## Fr5Br2I3 in C2/m, (110) surface, 10.1 Å film
r2SCAN meta-GGA results
E_vac − E_CBM: 1.41 eV

## Na4InRh3Se8 in R-3m
TPSS results
hole effective mass mh* harmonically averaged over directions: 0.705 m_0

## α-quartz GeO2 in P3121, (10-11) surface, 10.3 Å film
EV93 results
E_vac − E_CBM: 5.82 eV

## monoclinic Mg2Ni3O8 in C2/m, no. 12, point defect N(O) (next to 1 Mg and 2 Ni), site fraction 1/16
r2SCAN meta-GGA results
a-axis length: 10.01 Å
b-axis length: 5.596 Å
c-axis length: 4.745 Å
mean dopant-site bond length (CN = 3): 1.918 Å
volumetric strain based on volume per atom: 0.308 %

## cubic CIn2OY6 in Fm-3m, no. 225
r2SCAN+rVV10 results
mean density of states in a window of roughly ±0.4 eV centred on EF: 0.394 states/eV per atom

## rhombohedral F12PbPd2Sn in R-3m, no. 166
HSE06 hybrid DFT results
calculated band gap: 2.92 eV

## trigonal Cd2H2O3 in P-3m1, no. 164
HSE06+D3 results
atomic volume: 11.1 Å3/atom

## rhombohedral Fe6Hf7V6W4Zr in R3m, no. 160
DFT (PBEsol) results
mean density of states in a window of roughly ±0.4 eV centred on EF: 1.173 states/eV per atom
spin polarization near EF: -5.87 %
largest local magnetic moment (spin contribution): 0.996 μ_B
Zr4V3Fe3W2–Hf4V3Fe3W2 mixing energy (R-3m endmembers as reference): 0.314 meV/atom